Calculated properties

When tetragonal Cs2MgSnTe4 in No. 121 is calculated with derived from AMSET without the carriers' screening of phonons (r2SCAN's bands fitted to HSE06's, with spin-orbit coupling), and from the phonons' Boltzmann equation (r2SCAN), the ZT_max (p-type, T = 900 K, κ_ph scaled from 300 K) is 0.75.
We ran derived from AMSET without the carriers' screening of phonons (r2SCAN's bands fitted to HSE06's, with spin-orbit coupling), and from the phonons' Boltzmann equation (r2SCAN) on triclinic Cu2ZnSiSe3S in No. 1 (temperature: 300) and found that its ZT_max (p-type, T = 900 K, κ_ph scaled from 300 K) is 0.92.
We ran derived from AMSET without the carriers' screening of phonons (r2SCAN's bands fitted to HSE06's, with spin-orbit coupling), and from the phonons' Boltzmann equation (r2SCAN+rVV10) on orthorhombic ScSbS3 in No. 62 (temperature: 900, bands: hse06, carriers: holes, doping: 19) and found that its ZT_max (p-type, T = 900 K, κ_ph scaled from 300 K) is 0.312.